Simulation summary

Q: What does PET-OMat-S (machine-learned potential) give for Ti$_3$Nb$_2$Al$_2$ in R$\bar{3}$m, no. 166?
A: The wavenumber of the lowest-lying optical phonon at the Brillouin zone centre (negative if imaginary) is 125.7 cm^-1.

Task: estimate the PBEsol result for CoMoAs$_2$ in P6$_3$/mmc, no. 194.
Answer: wavenumber of the lowest-lying optical phonon at the Brillouin zone centre (negative if imaginary) 112.2 cm^-1

Task: estimate the MACE-MPA-0 (machine-learned potential) result for AgZn$_2$BO$_4$ in I$\bar{4}$2m, no. 121.
Answer: wavenumber of the lowest-lying optical phonon at the Brillouin zone centre (negative if imaginary) 85.75 cm^-1

Task: estimate the MACE-MPA-0 (machine-learned potential) result for Rh$_3$Ni$_7$ in C2/m, no. 12.
Answer: wavenumber of the lowest-lying optical phonon at the Brillouin zone centre (negative if imaginary) 99.37 cm^-1

Q: What does PBEsol give for Ti2Cr2C3N in R-3m?
A: The wavenumber of the lowest-lying optical phonon at the Brillouin zone centre (negative if imaginary) is 120.8 cm^-1.

Task: estimate the PET-MAD-S 1.6 (machine-learned potential) result for ScAuSnS$_2$Se in Cmcm, no. 63.
Answer: wavenumber of the lowest-lying optical phonon at the Brillouin zone centre (negative if imaginary) -47.95 cm^-1

Q: What does MACE-MPA-0 (machine-learned potential) give for HfV3C4 in R-3m?
A: The wavenumber of the lowest-lying optical phonon at the Brillouin zone centre (negative if imaginary) is 129.3 cm^-1.

Task: estimate the SevenNet-0 (machine-learned potential) result for CuBiSF2 in Cmcm.
Answer: wavenumber of the lowest-lying optical phonon at the Brillouin zone centre (negative if imaginary) -38.14 cm^-1

Q: What does SevenNet-0 (machine-learned potential) give for Pd$_3$InSn in C2/m, no. 12?
A: The wavenumber of the lowest-lying optical phonon at the Brillouin zone centre (negative if imaginary) is 36.44 cm^-1.

Q: What does PBEsol give for RhPtPd$_2$Ga$_2$ in Pmc2$_1$, no. 26?
A: The wavenumber of the lowest-lying optical phonon at the Brillouin zone centre (negative if imaginary) is 78.24 cm^-1.

Q: What does MACE-MPA-0+D3(BJ) (machine-learned potential) give for InGeTe in R$\bar{3}$m, no. 166?
A: The wavenumber of the lowest-lying optical phonon at the Brillouin zone centre (negative if imaginary) is 25.67 cm^-1.

Task: estimate the PET-OMat-S (machine-learned potential) result for TiMoC in R3m, no. 160.
Answer: wavenumber of the lowest-lying optical phonon at the Brillouin zone centre (negative if imaginary) 213.7 cm^-1

Task: estimate the MACE-MPA-0 (machine-learned potential) result for ordered Mg$_{0.5}$Cd$_{0.25}$Hg$_{0.25}$Se in P3m1, no. 156.
Answer: wavenumber of the lowest-lying optical phonon at the Brillouin zone centre (negative if imaginary) 25.37 cm^-1

Q: What does PET-OMat-S (machine-learned potential) give for HgSbTeI in Cm?
A: The wavenumber of the lowest-lying optical phonon at the Brillouin zone centre (negative if imaginary) is 38.77 cm^-1.

Q: What does PBEsol give for Cu$_4$MnTe$_4$ in I$\bar{4}$2m, no. 121?
A: The wavenumber of the lowest-lying optical phonon at the Brillouin zone centre (negative if imaginary) is 56.61 cm^-1.

Q: What does PET-MAD-S 1.6 (machine-learned potential) give for FrLiZnPo$_2$ in I$\bar{4}$m2, no. 119?
A: The wavenumber of the lowest-lying optical phonon at the Brillouin zone centre (negative if imaginary) is 38.64 cm^-1.

Task: estimate the PBEsol result for Ni$_4$Cu$_3$Al in I4/mmm, no. 139.
Answer: wavenumber of the lowest-lying optical phonon at the Brillouin zone centre (negative if imaginary) 161.6 cm^-1

Q: What does MEAM (force field) give for MnFe2Ni2 in P4/mmm (remark: doubtful: it relaxed to a cell whose proportions differ from the given one's by over 8%)?
A: The wavenumber of the lowest-lying optical phonon at the Brillouin zone centre (negative if imaginary) is 48.76 cm^-1.

Task: estimate the MACE-MPA-0 (machine-learned potential) result for Nb$_7$Fe$_6$ in R$\bar{3}$m, no. 166.
Answer: wavenumber of the lowest-lying optical phonon at the Brillouin zone centre (negative if imaginary) 73.22 cm^-1

Task: estimate the PBEsol result for CaNi4Si6 in I-42m.
Answer: wavenumber of the lowest-lying optical phonon at the Brillouin zone centre (negative if imaginary) 82.71 cm^-1

Task: estimate the SevenNet-0 (machine-learned potential) result for HfPt$_2$O$_6$ in P$\bar{3}$1m, no. 162.
Answer: wavenumber of the lowest-lying optical phonon at the Brillouin zone centre (negative if imaginary) 99.78 cm^-1

Q: What does PBEsol give for ordered Rb$_2$S$_{0.5}$Se$_{0.5}$ in R$\bar{3}$m, no. 166?
A: The wavenumber of the lowest-lying optical phonon at the Brillouin zone centre (negative if imaginary) is 43.83 cm^-1.

Task: estimate the MACE-MPA-0 (machine-learned potential) result for Ac2Cu2O5 in C2/m.
Answer: wavenumber of the lowest-lying optical phonon at the Brillouin zone centre (negative if imaginary) 68.16 cm^-1

Task: estimate the r²SCAN result for CsSnSbBr$_6$ in P312, no. 149.
Answer: wavenumber of the lowest-lying optical phonon at the Brillouin zone centre (negative if imaginary) -43.23 cm^-1

Q: What does EAM (force field) give for WCo$_2$Ni in I$\bar{4}$m2, no. 119?
A: The wavenumber of the lowest-lying optical phonon at the Brillouin zone centre (negative if imaginary) is 123.3 cm^-1.

Q: What does MACE-MPA-0 (machine-learned potential) give for YCu2Zn in Pnma?
A: The wavenumber of the lowest-lying optical phonon at the Brillouin zone centre (negative if imaginary) is 33.88 cm^-1.

Q: What does SevenNet-0 (machine-learned potential) give for MgSc$_2$Hf in P4/mmm, no. 123?
A: The wavenumber of the lowest-lying optical phonon at the Brillouin zone centre (negative if imaginary) is 75.23 cm^-1.

Q: What does PET-OMat-S (machine-learned potential) give for MgLa$_3$Al in Cmcm, no. 63?
A: The wavenumber of the lowest-lying optical phonon at the Brillouin zone centre (negative if imaginary) is 35.93 cm^-1.

Task: estimate the r²SCAN result for ScInTe2 in R-3m.
Answer: wavenumber of the lowest-lying optical phonon at the Brillouin zone centre (negative if imaginary) 48.92 cm^-1

Task: estimate the SevenNet-0 (machine-learned potential) result for CaRh$_2$GeP in I4mm, no. 107.
Answer: wavenumber of the lowest-lying optical phonon at the Brillouin zone centre (negative if imaginary) 93.99 cm^-1

Q: What does PBEsol give for Rb4NiO4 in C2/m?
A: The wavenumber of the lowest-lying optical phonon at the Brillouin zone centre (negative if imaginary) is 70.43 cm^-1.

Task: estimate the PBEsol result for CsNaPo in P4/nmm, no. 129.
Answer: wavenumber of the lowest-lying optical phonon at the Brillouin zone centre (negative if imaginary) 37.63 cm^-1, relative permittivity ε$_r$ (electronic contribution, averaged over directions) 5.053 and n$_∞$ (orientational average) 2.248